a free-standing (-111) film of 6 cation layers cut from monoclinic (P21/c) ZrO2, bare, doped with 1 Nb for Zr and 1 N for O per 44 Å² cell, dopants in the second cation layer by r2SCAN+rVV10 (remark: not checked against measurements) => solution energy of Nb taking up monoclinic NbON and giving off monoclinic ZrO2 0.408 eV per Nb, doping-induced shift of the dopant-side vacuum level relative to the far-side vacuum level 0.13 eV